monoclinic HfO₂, substitutional Li on the Hf site (Li_Hf), charge -2, spin 1/2, about C1 symmetry, nucleus: O with 2 Hf at 2.14 to 2.21 Å and 1 Li at 2.18 Å, with the most spin by HSE06 (remark: this charge is never the stable one) -> smallest-magnitude principal value of the ¹⁷O hyperfine tensor 87.6 MHz, ¹⁷O HFC principal value Aii (second largest in magnitude) 88.3 MHz, oxygen-17 hyperfine interaction tensor eigenvalue farthest from zero -301 MHz, core correction A1c to the ¹⁷O Fermi-contact hyperfine coupling 110 MHz
alpha-quartz SiO2 [P3221], B on Si's site next to N on O's site, charge +1, spin 1/2, about C1 symmetry, nucleus: O with 1 N at 1.33 Å and 1 Si at 1.75 Å, 1.33 Å from the atom with the most spin by HSE06 -> smallest-magnitude principal value of the ¹⁷O hyperfine tensor 10.2 MHz, ¹⁷O HFC principal value Aii (second largest in magnitude) 13.2 MHz, oxygen-17 hyperfine interaction tensor eigenvalue farthest from zero -135 MHz, core correction A1c to the ¹⁷O Fermi-contact hyperfine coupling 38.9 MHz